Calculated properties

BaZrAg (No. 129)
functional: r2SCAN meta-GGA
remark: doubtful
Drude plasma energy ħω_p along the c axis: 1.516 eV

BaLaPd2Ga2 (No. 164)
functional: r2SCAN meta-GGA
remark: doubtful
Drude plasma energy ħω_p along the c axis: 3.237 eV

YNiGe (P4/nmm)
functional: r2SCAN meta-GGA
remark: doubtful
Drude plasma energy ħω_p along the c axis: 2.495 eV

Ca2YCu3 (No. 123), same cell size and shape as Ca2YZn3
functional: DFT (PBEsol)
remark: doubtful
Drude plasma energy ħω_p along the c axis: 3.829 eV

Ge3C (No. 160)
functional: r2SCAN meta-GGA
remark: doubtful
Drude plasma energy ħω_p along the c axis: 0.950 eV

V2AlC (No. 166)
functional: DFT (PBEsol)
Drude plasma energy ħω_p along the c axis: 3.793 eV
mean ρ_0 × λ over crystal directions: 11.04 10⁻¹⁶ Ω m²
product of resistivity and electron mean free path in the ab plane: 11.10 10⁻¹⁶ Ω m²
ρλ along the c-axis: 10.92 10⁻¹⁶ Ω m²
energy relative to the P63/mmc phase: 91.81 meV per atom
ν_H: 0.310
expt.: V2AlC (211 MAX phase, P63/mmc): Poisson's ratio 0.2

CaCuNiGa2 (No. 119)
functional: r2SCAN meta-GGA
remark: doubtful
Drude plasma energy ħω_p along the c axis: 5.538 eV
ρλ along the c-axis: 12.38 10⁻¹⁶ Ω m²

Sc2TeS (No. 166)
functional: r2SCAN meta-GGA
remark: doubtful
Drude plasma energy ħω_p along the c axis: 1.097 eV
ρλ along the c-axis: 109.8 10⁻¹⁶ Ω m²

YV2Ge2 (No. 139)
functional: DFT (PBEsol)
remark: doubtful
Drude plasma energy ħω_p along the c axis: 2.370 eV

Sc2SbTe (No. 160)
functional: DFT (PBEsol)
Drude plasma energy ħω_p along the c axis: 2.022 eV
mean ρ_0 × λ over crystal directions: 19.80 10⁻¹⁶ Ω m²
product of resistivity and electron mean free path in the ab plane: 15.86 10⁻¹⁶ Ω m²
ρλ along the c-axis: 39.30 10⁻¹⁶ Ω m²
energy relative to the R-3m phase: 40.70 meV per atom
ν_H: 0.270

BaSrAg2Ga2 (No. 164)
functional: r2SCAN meta-GGA
remark: doubtful
Drude plasma energy ħω_p along the c axis: 2.915 eV

Zr2AgGa (No. 123)
functional: DFT (PBEsol)
remark: doubtful
Drude plasma energy ħω_p along the c axis: 3.542 eV
ρλ along the c-axis: 21.30 10⁻¹⁶ Ω m²